| compound | space group | system | theory | remark | energy of substitution [eV] |
|---|---|---|---|---|---|
| cubic perovskite CsCdF3 | Pm-3m | Hg substituting for Cd, 1 in 7 | BEEF-vdW | doubtful: it includes the strain energy of another functional's geometry | 2.5 |
| Ga2GeO5 | Pnnm | Cd replacing Ga (Cd_Ga) (6-fold site), on 1 of 8 sublattice sites | r²SCAN | - | 4.0 |
| Al2In6P5Sb3 | Pm | Cd replacing In (Cd_In) (site 5 of 6), on 1 of 12 sublattice sites | optPBE-vdW | - | 0.2 |
| Pd2Si | P31m | Sb replacing Si (Sb_Si) (site 2 of 2), on 1 of 9 sublattice sites | r2SCAN+SOC | doubtful: it includes the strain energy of another functional's geometry | 0.7 |
| A15 Mo3Pt | Pm-3n | Cu substituting for Pt, 1 in 8 | PBEsol | - | 0.9 |
| rhombohedral KNbO3 | R3m | Cd substituting for Nb, 1 in 7 | MACE-MPA-0 (machine-learned potential) | - | 9.7 |
| AgRh4Sr2Sb3 | P-4m2 | Pd replacing Rh (Pd_Rh) (site 1 of 3), on 1 of 16 sublattice sites | optB88-vdW | doubtful: it includes the strain energy of another functional's geometry | -0.3 |
| InCoSc3 | P63/mmc | Rh replacing Co (Rh_Co), on 1 of 6 sublattice sites | SCAN+rVV10 | doubtful: it includes the strain energy of another functional's geometry | -1.1 |
| Al3InAsSb3 | P1 | S replacing As (S_As), on 1 of 4 sublattice sites | PBEsol | - | 0.1 |
| Zn7NiCa2 | C222 | Au replacing Zn (Au_Zn) (site 2 of 5), on 1 of 21 sublattice sites | r²SCAN | doubtful | -0.5 |
| SrMg2PtSi | I4mm | Ag substituting for Pt, 1 in 5 | PBEsol | - | 1.3 |
| A15 Cr3Ge | - | Al replacing Ge (Al_Ge), on 1 of 8 sublattice sites | r2SCAN+rVV10+SOC | - | 0.2 |
| Ni4AgIn | F-43m | Fe substituting for Ni, 1 in 16 | BEEF-vdW | doubtful: it includes the strain energy of another functional's geometry | 0.3 |
| Al4Ga3Sr | P4/mmm | Si replacing Al (Si_Al), on 1 of 16 sublattice sites | r2SCAN-L | doubtful: it includes the strain energy of another functional's geometry | 0.7 |
| perovskite GaYO3 | - | Sc replacing Y (Sc_Y), on 1 of 8 sublattice sites | HSE06 | doubtful: it includes the strain energy of another functional's geometry | 0.6 |
| scheelite-type MoBaO4 | I41/a | In replacing Mo (In_Mo), on 1 of 4 sublattice sites | r²SCAN | - | 10.0 |
| In2NbTa2S6 | C2 | Te replacing S (Te_S), on 1 of 18 sublattice sites | optB88-vdW | doubtful: it includes the strain energy of another functional's geometry | 1.9 |
| PdNiGe | P4/nmm | Bi substituting for Ni, 1 in 8 | r2SCAN+rVV10 | - | 4.9 |
| eta-Cu3Ti3O | - | F replacing O (F_O), on 1 of 4 sublattice sites | SevenNet-0 (machine-learned potential) | - | 2.0 |
| Sc4O | Pm-3m | W replacing Sc (W_Sc) (12-fold site), on 1 of 32 sublattice sites | r2SCAN+rVV10 | - | 0.2 |
| BiCu3Se4 | Pmn21 | Cd replacing Cu (Cd_Cu) (site 1 of 2), on 1 of 12 sublattice sites | HSE06 | - | -0.8 |
| Zn3CdSe4 | Amm2 | Te replacing Se (Te_Se) (next to 2 Cd and 2 Zn), on 1 of 16 sublattice sites | r²SCAN | - | 0.8 |
| Rh3Zn | I4/mmm | Li substituting for Zn, 1 in 8 | r2SCAN+SOC | doubtful: it includes the strain energy of another functional's geometry | 0.6 |
| Fe5Ge3 | P63/mcm | In substituting for Ge, 1 in 12 | r²SCAN | doubtful | 0.0 |